Simulation summary

compound, space group, functional, density of states within about 0.2 eV of the Fermi level [states/eV per atom], mean Fermi velocity [10⁵ m/s]
hcp Ru, P63/mmc, vdW-DF-cx, 0.818, 6.435
NiPtSi2, #99, HSE06, 0.194, 6.890